Computed values

Rh(hfac)(CO)2 adsorbed on Rh(111) precovered with 7.6 O per nm², 1.57 nm² cell, hfac: hexafluoroacetylacetonate | rev-vdW-DF2 (remark: the layer rearranges into a higher form than its reference, and a lower one may exist; the layer has a lower arrangement that the search missed; the search may have missed a lower arrangement of the layer) | shortest bond from adsorbate Rh to surface Rh: 2.59 Å | shortest bond from adsorbate C to surface Rh: 1.96 Å | Rh-C bond length within the adsorbate: 2.04 Å | longest C-O bond length within the adsorbate: 1.28 Å | longest Rh-O bond length within the adsorbate: 2.06 Å | longest C-C bond length within the adsorbate: 1.55 Å